Computed values

Crystal & Space group & Theory & Volume [Å³ per atom] \\
\hline
ZrZnAl2 & P4/mmm & LDA & 16.0 \\
ZrNbRu2 & Fm-3m & optB88-vdW & 16.8 \\